* reaction TiCpCl* → TiCl* + (Cp)* on Si/Ti-terminated C54-TiSi2(131) (axes a < b < c): rev-vdW-DF2 (remark: the saddle has no imaginary mode on a rigid slab; the surface itself rearranges; DFT didn't follow the whole path) stretched Ti-C bond length in the TS geometry (bond breaking) 3.46 Å, transition-state net Bader charge of the adsorbate 0.01 e, E_ZPE(TS) − E_ZPE(IS) 0.00 eV